Calculated properties

A platinum-for-aluminum substitution in luzonite-type Ga0.75Al0.25As (ordered alloy) was studied in DD-RSH-CAM, where its nearest-neighbour Pt–As distance, charge state -1 equals 2.41 Å, its off-center displacement of Pt (charge state -1) equals 0.00 Å, its nearest-neighbour Pt–As distance, charge state -2 equals 2.42 Å and its off-center displacement of Pt (charge state -2) equals 0.01 Å.